{"formula": "Hf8BN3O4", "sg": "R-3m", "xc": "AM05", "average DOS within approximately ±0.4 eV of the Fermi level [states/eV per atom]": 0.321}
{"formula": "VMo3S8", "sg": "No. 25", "case": "Re_Mo (site 1 of 3), substitution level 1/6", "xc": "PBE+D3(BJ)", "average DOS within approximately ±0.4 eV of the Fermi level [states/eV per atom]": 0.282}
{"formula": "ZnBeSi2C2S2", "case": "ultrathin sheet", "xc": "DFT (PBE)", "average DOS within approximately ±0.4 eV of the Fermi level [states/eV per atom]": 0.161}
{"formula": "ordered Zr0.2Ti0.8N", "sg": "No. 166", "case": "neutral V_Zr, 40-site supercell", "xc": "r2SCAN+D3(BJ)-ATM", "average DOS within approximately ±0.4 eV of the Fermi level [states/eV per atom]": 0.369}